## the reaction BH2OC(CH3)(CHC(CH3)(O))* → BHOC(CH3)(CHC(CH3)(O))* + H* on Rh(100)
RPBE//rev-vdW-DF2 results
remark: not checked against measurements; a lower, chelated state may have been missed; a bond is so stretched that an adsorbate may be little more than its pieces
ΔE of reaction with adsorbates at infinite separation: -0.31 eV

## clean InSb(110) surface, reaction SiH4(g) → SiH3* + H* (dissociative adsorption; SiH3 goes to the Sb atom and H to the In atom) at two bonded surface atoms (bare In and bare Sb), 1.80 nm² supercell
RPBE//r2SCAN+rVV10 results
remark: r2SCAN+rVV10 missed its lab check on barriers
E_a (relative to the adsorbed state): 1.44 eV
E_TS − E(separated reactants): 1.55 eV
ΔE‡_rev: 0.30 eV
overall activation energy, largest rise from any state to a later one: 1.55 eV